{"compound": "suspended 6-cation-layer-thick TiO₂ membrane cut parallel to the (101) plane of anatase (I41/amd)", "system": "(2×1) slab cell, clean, 2 Nd-for-Ti substitution and 1 V_O per 39 Å² surface unit cell, dopants in the surface cation plane", "method": "PBEsol on r2SCAN+rVV10 geometries", "remark": "the same calculation in r2SCAN+rVV10 missed its lab check", "segregation energy from the film's middle (negative if favorable) [eV per Nd]": -0.194}